Computed values

## PbSe, nanosheet
PET-MAD-S 1.6 (machine-learned potential) results
mean 2D Young's modulus: 41.08 N/m

## InTe in I4/mcm
DFT-PBEsol results
unit-cell edge length a: 8.294 angstrom
unit-cell edge length c: 7.083 angstrom
density ρ: 6.609 g/cc
mean nearest-neighbor separation: 3.001 angstrom
measured: a = 8.44, c = 7.13 Å (TlSe type), density = 6.29 g/cm³ (tetragonal)

## Zn3PbSn2P6 in P-4m2, No. 115
SevenNet-l3i5 (machine-learned potential) results
bulk modulus K: 59 GPa

## Sr2PtO2S2 in Imm2, No. 44
r2SCAN+rVV10 results
remark: doubtful
electronic density of states near the Fermi level (within about 0.2 eV): 0.086 states/eV per atom

## La4Mn3O10 in I4/mmm
DFT (r2SCAN) results
net magnetization: 0.77 Bohr magnetons per atom

## hexagonal CdSe
DFT-PBE results
lowest ω_opt(Γ) (< 0 if imaginary): 30.66 cm⁻¹

## Al2PAs in Pmn2_1, No. 31
r2SCAN+rVV10 results
remark: doubtful
hole effective mass (harmonic mean over directions): 0.452 m_e

## CuCoTiO4 in Imma, No. 74
PET-OMAD-S (machine-learned potential) results
V/N: 9.8 Å³/atom

## Hf3GeO8 in P-4m2, No. 115, keeping the Hf3ZrO8 lattice
DFT-PBEsol results
lowest ω_opt(Γ) (< 0 if imaginary): -167.6 cm⁻¹

## SnMoS4, nanosheet, in-plane ε_xx = ε_yy = +2%
DFT-PBEsol results
calculated energy band gap: 0.00 eV

## In4As3P in P-43m, No. 215, (001)-plane biaxial strain: +0.8%
GFN1-xTB (tight binding) results
V/N: 27.8 Å³/atom

## TiNbGe2Si2 in C2, +0.5% uniaxial strain along [100]
DFT-PBEsol results
largest Ge–ligand distance in the first coordination shell: 3.287 angstrom
mean transverse strain ε_trans: -0.081 %